CaNi4Sb2 [P42/mnm], (001) surface, 9.8 Å film / optB88-vdW (remark: doubtful: it includes the strain energy of another functional's geometry) / surface energy per unit area: 1.45 J/m²